Relaxed structures from a DFT study of Bi on Te's site in Mg3CdTe4 (P-43m)

They can include metastable forms and reference structures, such as a clean host or a free molecule. Learned potentials proposed many of the starting structures, and made any amorphous part.

A periodic cell (BiCd6Mg18Te23, charge +4, net moment 1 μB), relaxed in DD-RSH-CAM with forces of up to 0.13 eV/Å left:
48
Lattice="6.4584 -6.4584 6.4584 6.4584 -6.4584 -6.4584 6.4584 12.9167 0" pbc="T T T"
Te 8.206 1.591 -4.881
Te 11.275 4.826 -4.772
Te 11.269 -1.778 -4.734
Bi 8.924 -3.377 -4.13
Mg 9.593 6.416 -3.253
Mg 9.772 0.168 -3.199
Mg 12.868 3.212 -3.199
Mg 10.052 -6.906 -2.853
Mg 5.707 -2.694 -2.591
Te 8.244 -1.822 -1.78
Te 4.853 1.514 -1.818
Te 11.215 -11.206 -1.682
Te 8.021 4.719 -1.65
Te 11.385 -4.889 -1.621
Te 14.56 -1.621 -1.578
Te 14.491 4.773 -1.594
Te 8.117 11.213 -1.636
Te 11.31 1.641 -1.548
Te 11.14 7.987 -1.548
Mg 4.098 3.947 -0.895
Cd 6.667 6.744 -0.342
Mg 16.183 -3.194 0.001
Mg 9.731 3.288 -0.001
Cd 12.868 6.409 0.037
Cd 13.011 -6.52 0.094
Mg 9.816 -3.368 0.083
Cd 12.892 -0.052 0.066
Mg 16.04 3.14 0.052
Mg 9.529 9.549 0.086
Cd 6.135 0.292 0.288
Te 11.221 -8.104 1.587
Te 8.06 -4.837 1.557
Te 4.833 -1.773 1.575
Te 8.134 1.638 1.565
Te 11.266 -1.702 1.706
Te 14.491 1.59 1.678
Te 11.256 4.823 1.686
Te 7.968 8.008 1.72
Mg 9.53 -6.501 3.113
Mg 13.012 -3.341 3.091
Mg 6.526 -3.314 3.208
Mg 9.581 -0.048 3.155
Mg 12.878 3.194 3.208
Mg 9.656 6.431 3.241
Mg 6.655 3.133 3.331
Te 11.152 1.612 4.747
Te 8.088 -1.694 4.834
Cd 12.527 6.127 6.064

A periodic cell (BiCd6Mg18Te23, charge +3), relaxed in DD-RSH-CAM:
48
Lattice="6.4584 -6.4584 6.4584 6.4584 -6.4584 -6.4584 6.4584 12.9167 0" pbc="T T T"
Te 8.292 1.522 -4.791
Te 11.246 4.831 -4.765
Te 11.122 -2.083 -4.683
Bi 8.641 -3.586 -4.177
Mg 6.617 3.129 -3.357
Mg 9.81 -0.029 -3.163
Mg 12.893 3.264 -3.179
Mg 9.623 6.496 -3.249
Mg 9.764 -6.203 -3.05
Mg 5.747 -2.671 -2.673
Te 4.948 1.448 -1.863
Te 8.092 -7.985 -1.713
Te 8.27 -1.956 -1.725
Te 17.649 1.717 -1.691
Te 8.107 4.737 -1.657
Te 14.603 -1.678 -1.624
Te 11.352 1.584 -1.596
Te 8.088 11.234 -1.637
Te 11.148 8.063 -1.52
Te 11.544 -4.939 -1.412
Mg 3.901 3.693 -0.794
Cd 6.708 6.703 -0.313
Mg 16.178 -3.248 0.022
Cd 12.964 -0.08 0.026
Mg 9.773 3.223 -0.027
Mg 16.015 3.248 -0.046
Cd 12.909 6.421 0.007
Mg 9.872 -3.417 0.135
Mg 9.559 9.652 0.127
Cd 13.105 -6.626 0.203
Cd 6.229 0.157 0.241
Te 11.123 -8.051 1.594
Te 7.983 -4.759 1.605
Te 8.169 1.595 1.552
Te 14.526 1.635 1.617
Te 11.275 4.818 1.643
Te 11.344 -1.699 1.699
Te 4.652 -1.565 1.702
Te 7.991 8.045 1.72
Mg 9.477 -6.433 3.134
Mg 6.386 -3.182 3.182
Mg 9.676 -0.047 3.155
Mg 12.892 3.195 3.183
Mg 9.669 6.423 3.209
Mg 6.63 3.025 3.363
Te 8.091 -1.664 4.759
Te 11.215 1.614 4.771
Cd 12.484 6.126 6.062

A periodic cell (BiCd6Mg18Te23, charge +2, net moment 1 μB), relaxed in DD-RSH-CAM:
48
Lattice="6.4584 -6.4584 6.4584 6.4584 -6.4584 -6.4584 6.4584 12.9167 0" pbc="T T T"
Te 8.179 1.604 -4.75
Te 11.259 4.813 -4.775
Te 10.827 -2.113 -4.575
Bi 8.737 -4.183 -4.35
Mg 12.93 3.235 -3.215
Mg 9.686 6.508 -3.236
Mg 9.985 -6.515 -3.051
Mg 12.944 -3.33 -3.096
Mg 6.345 -2.956 -3.089
Mg 9.628 -0.007 -3.068
Te 8.11 -8.043 -1.695
Te 4.85 -4.802 -1.664
Te 4.896 1.531 -1.723
Te 17.67 1.691 -1.667
Te 8.138 4.77 -1.675
Te 14.554 -1.632 -1.627
Te 11.321 1.626 -1.632
Te 8.125 11.226 -1.639
Te 11.386 -4.829 -1.405
Te 8.089 -1.603 -1.443
Mg 3.441 3.474 -0.58
Cd 6.733 6.732 -0.352
Cd 6.474 -6.448 -0.028
Mg 16.102 -3.221 0.044
Cd 12.924 -0.016 0.02
Mg 9.751 3.237 0.003
Mg 16.053 3.239 -0.005
Mg 9.699 9.635 0.022
Mg 9.708 -3.233 0.116
Cd 6.441 0.047 0.138
Cd 12.992 -6.507 0.178
Te 11.199 -8.103 1.617
Te 8.076 -4.842 1.647
Te 4.81 -1.676 1.629
Te 14.534 1.635 1.646
Te 8.096 1.73 1.635
Te 11.302 4.851 1.623
Te 11.3 -1.616 1.691
Te 8.072 8.074 1.657
Mg 9.636 -6.47 3.195
Mg 6.445 -3.264 3.177
Mg 12.943 -3.255 3.181
Mg 9.664 0.053 3.154
Mg 12.897 3.228 3.19
Mg 9.676 6.424 3.207
Te 7.985 -1.531 4.704
Te 11.208 1.677 4.807
Cd 12.529 6.103 6.07

A periodic cell (BiCd6Mg18Te23, charge +1, net moment 2 μB), relaxed in DD-RSH-CAM:
48
Lattice="6.4584 -6.4584 6.4584 6.4584 -6.4584 -6.4584 6.4584 12.9167 0" pbc="T T T"
Te 11.308 -1.624 -4.761
Te 8.119 1.662 -4.812
Te 11.267 4.828 -4.757
Bi 8.047 -4.787 -4.629
Mg 9.921 -6.595 -3.216
Mg 6.215 -3.05 -3.17
Mg 9.687 0.031 -3.213
Mg 12.922 3.212 -3.203
Mg 9.637 6.481 -3.211
Te 8.094 -8.038 -1.693
Te 8.109 -1.664 -1.68
Te 11.271 -11.219 -1.619
Te 11.308 -4.798 -1.648
Te 1.669 -1.626 -1.607
Te 14.58 -1.613 -1.61
Te 4.883 1.593 -1.645
Te 11.281 1.644 -1.614
Te 8.095 4.815 -1.617
Te 11.242 8.089 -1.621
Mg 3.462 3.354 -0.126
Cd 6.461 -6.444 -0.001
Cd 12.941 -6.411 0.023
Mg 9.696 -3.226 -0.006
Mg 16.162 -3.219 0.002
Cd 6.548 -0.004 0.011
Cd 12.913 0.003 0.016
Mg 9.705 3.243 0.022
Mg 16.085 3.269 -0.006
Cd 6.479 6.464 0.008
Mg 9.677 9.659 0.04
Te 11.183 -7.991 1.581
Te 8.101 -4.807 1.621
Te 4.931 -1.714 1.585
Te 11.273 -1.639 1.643
Te 14.541 1.663 1.641
Te 11.301 4.842 1.65
Te 8.13 1.637 1.662
Te 8.094 8.089 1.671
Mg 9.651 -6.406 3.238
Mg 6.518 -3.249 3.247
Mg 12.932 -3.209 3.22
Mg 12.912 3.238 3.245
Mg 9.705 6.461 3.242
Mg 9.711 -0.003 3.255
Mg 6.519 3.239 3.254
Te 11.296 1.641 4.846
Te 8.102 -1.645 4.873
Cd 12.748 6.321 6.337

A periodic cell (BiCd6Mg18Te23, net moment 1 μB), relaxed in DD-RSH-CAM:
48
Lattice="6.4584 -6.4584 6.4584 6.4584 -6.4584 -6.4584 6.4584 12.9167 0" pbc="T T T"
Te 11.276 4.842 -4.852
Te 11.296 -1.651 -4.807
Te 8.131 1.638 -4.822
Bi 7.972 -4.82 -4.698
Mg 9.68 6.458 -3.256
Mg 9.883 -6.429 -3.233
Mg 9.7 0.002 -3.223
Mg 12.898 3.268 -3.245
Mg 6.326 -3.146 -3.122
Te 8.11 -8.013 -1.72
Te 4.872 1.571 -1.685
Te 11.365 -4.806 -1.576
Te 8.116 -1.623 -1.622
Te 14.567 -1.627 -1.634
Te 11.289 1.648 -1.643
Te 8.094 4.814 -1.647
Te 11.2 8.093 -1.591
Mg 16.113 3.253 -0.059
Cd 12.961 -6.493 0.047
Cd 6.454 -6.448 -0.025
Mg 9.691 -3.236 0.003
Mg 16.164 -3.224 -0.013
Cd 6.508 0.002 0.019
Cd 12.913 0.001 -0.006
Mg 3.381 3.166 -0.029
Mg 9.683 3.218 -0.005
Cd 6.457 6.455 -0.019
Mg 9.624 9.708 0.021
Te 11.226 -8.083 1.613
Te 8.091 -4.825 1.625
Te 4.869 -1.667 1.61
Te 11.277 -1.639 1.639
Te 14.555 1.648 1.606
Te 11.283 4.814 1.61
Te 8.054 8.095 1.643
Te 8.115 1.63 1.669
Mg 9.643 -6.48 3.22
Mg 6.46 -3.263 3.235
Mg 12.933 -3.231 3.205
Mg 6.489 3.237 3.248
Mg 12.902 3.206 3.204
Mg 9.669 6.443 3.185
Mg 9.67 -0.051 3.262
Te 11.267 1.616 4.807
Te 14.513 4.805 4.799
Te 11.216 8.103 4.763
Te 8.11 -1.727 4.883
Cd 6.453 -6.387 6.405

A periodic cell (BiCd6Mg18Te23, charge -1), relaxed in DD-RSH-CAM:
48
Lattice="6.4584 -6.4584 6.4584 6.4584 -6.4584 -6.4584 6.4584 12.9167 0" pbc="T T T"
Cd 6.568 -6.365 -6.362
Bi 8.158 -4.76 -4.754
Te 8.116 1.619 -4.829
Te 11.267 4.805 -4.849
Mg 9.673 -6.474 -3.225
Mg 6.447 -3.238 -3.227
Mg 12.877 -3.231 -3.231
Mg 9.687 -0.029 -3.226
Mg 12.896 3.251 -3.231
Mg 9.72 6.444 -3.237
Te 14.549 -1.651 -1.656
Te 4.843 1.644 -1.675
Te 8.094 4.825 -1.652
Te 11.305 -4.843 -1.604
Te 8.08 -1.611 -1.604
Te 11.274 1.63 -1.638
Te 14.558 4.773 -1.605
Te 11.243 8.1 -1.605
Cd 6.468 -6.455 -0.027
Cd 12.929 -6.497 0.012
Mg 3.208 -3.196 0.003
Mg 9.681 -3.239 -0.019
Mg 16.148 -3.241 -0.011
Cd 6.435 0.018 0.015
Cd 12.925 -0.009 -0.014
Mg 3.215 3.217 -0.021
Mg 9.683 3.236 -0.013
Mg 16.174 3.191 0.003
Cd 6.47 6.478 -0.007
Te 11.249 -8.087 1.645
Te 8.095 -4.825 1.631
Te 4.839 -1.658 1.646
Te 11.282 -1.64 1.623
Te 14.559 1.609 1.637
Te 8.087 1.668 1.633
Te 4.839 4.847 1.611
Te 11.276 4.822 1.621
Te 8.084 8.114 1.642
Mg 9.668 -6.463 3.239
Mg 6.45 -3.255 3.238
Mg 12.933 -3.239 3.203
Mg 9.679 0.011 3.196
Mg 12.925 3.226 3.205
Mg 9.679 6.464 3.214
Te 8.103 -1.62 4.775
Te 11.279 1.634 4.793
Te 14.527 4.809 4.801
Te 11.273 8.057 4.807

A periodic cell (BiCd6Mg18Te23, charge +1), relaxed in DD-RSH-CAM:
48
Lattice="6.4584 -6.4584 6.4584 6.4584 -6.4584 -6.4584 6.4584 12.9167 0" pbc="T T T"
Te 8.258 1.784 -4.876
Te 11.272 -1.675 -4.779
Te 11.668 5.207 -4.629
Bi 7.359 -5.525 -4.538
Mg 9.637 0.002 -3.245
Mg 9.618 -6.672 -3.086
Mg 6.183 -3.278 -3.106
Mg 12.935 3.233 -3.07
Mg 9.686 6.484 -3.085
Te 11.221 -4.846 -1.668
Te 8.059 -1.713 -1.724
Te 4.875 1.573 -1.724
Te 14.583 -1.658 -1.618
Te 11.238 1.593 -1.625
Te 8.063 4.79 -1.613
Te 14.558 4.699 -1.396
Te 11.138 8.102 -1.398
Mg 3.576 3.527 -0.377
Cd 13.006 -6.299 -0.011
Mg 9.681 -3.21 -0.024
Mg 16.377 -3.002 0.025
Cd 6.516 -0.035 -0.04
Cd 12.92 -0.025 -0.013
Mg 9.672 3.204 0.002
Cd 6.437 6.45 0.004
Mg 9.786 -9.767 0.123
Cd 12.898 6.449 0.071
Mg 9.562 9.753 0.128
Te 11.392 -8.04 1.573
Te 8.097 -4.785 1.631
Te 4.795 -1.56 1.604
Te 11.264 -1.63 1.639
Te 14.6 1.532 1.649
Te 8.082 1.616 1.625
Te 11.246 4.778 1.648
Te 7.971 8.116 1.677
Mg 9.722 -6.469 3.093
Mg 6.43 -3.168 3.124
Mg 12.903 3.134 3.135
Mg 9.599 6.423 3.14
Mg 12.952 -3.222 3.165
Mg 9.691 0.035 3.226
Mg 6.479 3.169 3.264
Te 14.649 4.702 4.609
Te 11.152 8.186 4.612
Te 8.054 -1.608 4.794
Te 11.284 1.665 4.852
Cd 6.715 -6.2 5.74

A periodic cell (BiCd6Mg18Te23, atomic moments summing to 0.6 μB), relaxed in r2SCAN+rVV10:
48
Lattice="6.4584 -6.4584 6.4584 6.4584 -6.4584 -6.4584 6.4584 12.9167 0" pbc="T T T"
Bi 8.089 -4.699 -4.935
Te 11.264 4.807 -4.851
Te 11.304 -1.605 -4.836
Te 8.094 1.619 -4.838
Mg 12.88 3.218 -3.251
Mg 9.699 6.449 -3.259
Mg 12.904 -3.222 -3.231
Mg 9.684 -0.003 -3.231
Mg 6.489 3.232 -3.239
Mg 9.63 -6.491 -3.093
Mg 6.485 -3.242 -3.032
Te 4.852 1.616 -1.691
Te 8.101 4.834 -1.651
Te 11.265 -4.816 -1.611
Te 14.545 -1.643 -1.639
Te 11.267 1.629 -1.635
Te 14.503 4.773 -1.587
Te 11.237 8.061 -1.581
Te 8.106 -1.575 -1.547
Mg 3.315 3.319 -0.122
Mg 9.72 -9.721 -0.007
Cd 12.916 -6.477 0.007
Mg 9.699 -3.207 0.034
Mg 16.135 -3.247 -0.013
Cd 0.083 -0.049 0.007
Cd 12.918 0.002 -0.018
Mg 9.683 3.243 -0.022
Cd 6.49 6.466 -0.003
Cd 12.899 6.453 0.044
Mg 9.653 9.7 0.015
Cd 6.423 0.042 0.055
Te 11.358 -8.177 1.645
Te 8.106 -4.826 1.647
Te 11.312 -1.624 1.644
Te 14.561 1.614 1.617
Te 8.096 1.675 1.633
Te 11.255 4.803 1.647
Te 4.748 -1.583 1.659
Te 8.096 8.096 1.658
Mg 9.714 -6.512 3.2
Mg 6.422 -3.238 3.208
Mg 9.69 0.02 3.199
Mg 12.9 3.189 3.202
Mg 9.686 6.449 3.236
Te 8.067 -1.604 4.758
Te 11.283 1.616 4.824
Te 14.558 4.768 4.756
Te 11.302 8.06 4.818
